DFT results

Q: What does SevenNet-0 (machine-learned potential) give for Sn3Zr2TiO9 (Amm2)?
A: The ΔH_f is -2.38 eV atom⁻¹.